Simulation summary

crystal; case; functional; remark; result
Ru(0001), with a quarter layer of O in hcp hollows (2×2); "surface Ru atom (bonded to H and 9 Ru, and to N and Si of the adsorbate; 1.1 Å below the adsorbate-free surface's top heavy atom; one of 2 alike) beside reacted trisilylamine (split into H4NSi3 (on O and Ru) and 5 × H (on Ru)), coverage 0.99 per nm²"; r2SCAN+rVV10; other products may be lower; "Ru-H bond distance 1.91 Å; Ru-Ru bond length (min) 2.63 Å; longest Ru–Ru bond length 2.83 Å; Ru(surface)-N(adsorbate) bond distance 2.22 Å; Ru(surface)-Si(adsorbate) bond distance 2.43 Å"
bare RuAl(110); "surface Ru atom (bonded to H, 6 Al and 4 Ru; level with the adsorbate-free surface's top heavy atom; one of 2 alike) beside reacted SiH3Cl (split into SiH (on Ru), 2 × H (on Ru) and Cl (on Al and Ru)), coverage 1.00 per nm²"; r2SCAN+rVV10; other products may be lower; "Ru-H bond distance 1.87 Å; shortest Ru–Al bond 2.54 Å; longest Ru–Al bond 2.60 Å; Ru-Ru bond length (min) 2.94 Å; longest Ru–Ru bond length 3.01 Å"